Task: estimate the B3LYP-D4/C-PCM with no outer waters result for aqueous [Cu(C5H10NO2S)(H2O)2] (distorted tetrahedral, singlet, ligand bound by 1 amine N and 1 thioether S; ligand, in any protonation state: L-methioninate).
Answer: highest ν_harm 3836 1/cm

Task: estimate the TASK result for substitutional nitrogen (N_O) near the interface in an amorphous SiO2-on-InGaZnO4 stack, both layers amorphous (d = 2.5 Å from interface 1 into a-InGaZnO4, first shell 1 Ga / 1 In / 1 Zn) (remark: one site in one model; a metastable level in HSE06; the glass itself may hold the carrier; includes a wider rearrangement of the stack; not converged with the cell's size; the same calculation in HSE06 missed its lab check).
Answer: E(+1/0) − E_V, with E_V of amorphous InGaZnO4 0.41 eV

Task: estimate the LAK on r²SCAN geometries result for an O atom (bonded to 3 Ga; to 2 Ga without the defect; 3.92 Å from the defect) at interstitial H (charge -1; as a hydroxyl; nearest metals Ga at 2.2 Å, Ga at 2.3 Å, Ga at 2.3 Å, Ga at 2.6 Å and Ga at 2.7 Å) in amorphous In-Ga oxide (In:Ga = 1:5) (remark: such values missed their lab check; a learned potential made the glass; metals trap two of the electrons, and in HSE06 such forms are almost never as stable as charge +1; includes a lasting rearrangement of the glass).
Answer: C_Q(¹⁷O) 5.34 MHz

Task: estimate the LAK on r²SCAN geometries result for Ta-doped InGaZnO4 (R3m, 4% of In sites, 4.9×10²⁰ cm⁻³) (crystalline, separate Ga and Zn layers, periodic dopants (q = 0), undoped r2SCAN cell, w/o SOC) (remark: the same calculation in HSE06 missed its lab check).
Answer: Drude effective mass in the c direction of the dopant-free host with the same number of electrons in rigid bands 0.426 m_e and optical effective mass perpendicular to the c axis (undoped host, rigid bands, same electron concentration) 0.412 m_e

Task: estimate the harmonic transition-state theory on r²SCAN+rVV10//rev-vdW-DF2 result for CH3CCHC(CH3)O* → CH3CCHCCH3* + O* on Al/Cu-terminated θ-CuAl2(101) (remark: the same calculation in rev-vdW-DF2 missed its lab check on barriers; the surface itself rearranges).
Answer: log10 of the forward rate constant in s⁻¹ at 200 °C 5.9, log10 of the forward rate constant in s⁻¹ at 300 °C 7.3, log10 of the forward rate constant in s⁻¹ at 400 °C 8.3 and 300 °C reverse rate constant per site at unit coverages, log10(k/s⁻¹) -1.5

Q: What does PBEsol on r²SCAN geometries give for Ca diffusing by the vacancy mechanism in N3Nb4 (space group I4/mmm) (substitutional on the Nb site, paired with a Nb vacancy, chemical potentials limited by the elemental phases or spontaneous vacancy formation, competing compounds neglected) (remark: the same calculation in r2SCAN missed its lab check; diffusion in real samples may be far faster)?
A: The activation energy of diffusion with equilibrium vacancies, Nb-rich is 5.61 eV and the activation energy of diffusion with equilibrium vacancies, N-rich is 3.58 eV.

Q: What does LAK on r²SCAN geometries give for an In atom (bonded to 5 O; 3.77 Å from the defect) at an O vacancy with one H 2.3 Å away (charge -1; as H on metal; the missing O was bonded to 2 In and 2 Zn; the metals nearest to the vacant site are Zn at 1.6 Å, In at 1.8 Å, Zn at 1.9 Å, In at 2.3 Å and Ga at 3.4 Å) in InGaZnO4 (amorphous, quench rate = 270 K/ps) (remark: such values missed their lab check, which had only other elements; a learned potential made the glass; it may ionize in a larger cell; metals trap two of the electrons, and in HSE06 such forms are almost never as stable as charge +1; the sign means little, as η is near 1)?
A: The C_Q(¹¹⁵In) is -262 MHz.

Q: What does HSE give for a Si dangling bond (backed by two Si and one O) with added SH near the interface of HfSiO4 on Si(001) (0.6 Å into the Si from interface 2, the lower (001) face of Si against HfSiO4) (remark: one site in one model; the site was built around H, so may be tight; a lower structure may be missing; not checked against measurements)?
A: The passivation reaction energy (negative if exothermic) exchanging atoms with orthorhombic S8 and H2 molecules (Fermi level at mid-gap of Si) is -1.33 eV and the reaction energy ΔE of defect + H2S → passivated defect + 1/2 H2 (Fermi level at Si midgap, negative when exothermic) is -0.91 eV.